1. ZrB2 in P6/mmm, O trapped at a vacancy of B, O next to 1 B: DFT (r2SCAN) shortest oxygen-boron distance 1.40 Å, O–vacancy distance (vacancy on the nearest ideal B site) 0.74 Å